Task: estimate the DFT (r2SCAN) result for amorphous W0.58Cu0.25Fe0.17 (remark: a learned potential made the glass; some cells are partly ordered).
Answer: mass density 15.2 g/cm^3

Q: What does r2SCAN+rVV10 give for amorphous Te0.45As0.4Se0.15 (remark: a learned potential made the glass)?
A: The mass density is 5.178 g/cm^3, the Young's modulus E is 18.509 GPa, the mean coordination number ⟨r⟩ is 2.453, the bond length averaged over all bonds is 2.601 angstrom and the formation energy per atom is 0.082 eV per atom.

Task: estimate the r2SCAN+rVV10 result for amorphous Hf0.55La0.39Zr0.06O1.81 (remark: a learned potential made the glass).
Answer: mass density 7.943 g/cm^3, Young's modulus E 117.790 GPa, mean cationic coordination number ⟨CN⟩ 6.637, bond length averaged over all bonds 2.276 angstrom and formation energy per atom -3.763 eV per atom

Task: estimate the r2SCAN+rVV10 result for amorphous Te0.32Sb0.28Se0.21Ge0.19 (remark: a learned potential made the glass).
Answer: mass density 5.514 g/cm^3, Young's modulus E 23.929 GPa, mean coordination number ⟨r⟩ 2.796, bond length averaged over all bonds 2.721 angstrom and formation energy per atom -0.035 eV per atom

Q: What does r2SCAN+rVV10 give for amorphous S0.52Ge0.48 (remark: a learned potential made the glass)?
A: The mass density is 3.570 g/cm^3, the Young's modulus E is 32.145 GPa, the mean coordination number ⟨r⟩ is 2.927, the bond length averaged over all bonds is 2.347 angstrom and the formation energy per atom is -0.182 eV per atom.

Task: estimate the r2SCAN+rVV10 result for amorphous Zn0.74Sn0.19Ga0.07O1.23 (remark: a learned potential made the glass).
Answer: mass density 5.816 g/cm^3, Young's modulus E 102.517 GPa, mean cationic coordination number ⟨CN⟩ 4.479, bond length averaged over all bonds 1.998 angstrom and formation energy per atom -1.641 eV per atom

Task: estimate the r2SCAN+rVV10 result for amorphous Sb40Ga24Te26Se10 (remark: a learned potential made the glass).
Answer: mass density 5.627 g/cm^3, Young's modulus E 32.433 GPa, mean coordination number ⟨r⟩ 3.173, bond length averaged over all bonds 2.727 angstrom and formation energy per atom -0.140 eV per atom

Task: estimate the r2SCAN+rVV10 result for amorphous Al53B47 oxide (remark: a learned potential made the glass).
Answer: mass density 2.643 g/cm^3, Young's modulus E 98.194 GPa, mean cationic coordination number ⟨CN⟩ 3.925, bond length averaged over all bonds 1.661 angstrom and formation energy per atom -2.880 eV per atom